DFT results

When a Si atom (bonded to 3 O at 1.63 to 1.65 Å and 1 Si at 2.40 Å; 1.5 Å from the defect's centre; 1.3 Å into the amorphous SiO2 from the interface) at an O vacancy (charge 0; 2.7 Å into the amorphous SiO2 from the interface) in a stack of atomistic model 3 of SiO2 on the (001) surface of silicon is calculated with HSE06 ΔSCF (remark: atoms' shifts narrowly missed their lab check; one small model of the interface; the frozen core made Si's shifts 12% too large in test molecules; includes this model's interface dipole), the Si 2p core-level binding-energy shift ΔEB from the average peak position inside the pristine silicon is 3.10 eV.